bare MgO(100), surface Mg atom (bonded to 5 O, and to C of the adsorbate; 0.2 Å above the adsorbate-free surface's top heavy atom) beside intact adsorbed hexafluorobutadiene, coverage 0.71 per nm² | PBEsol ΔSCF on r2SCAN+rVV10 geometries (remark: its lab check passed, but had no case like this; at best metastable, as a reacted form is lower) | XPS chemical shift of Mg 2p3/2 from the substrate component 0.70 eV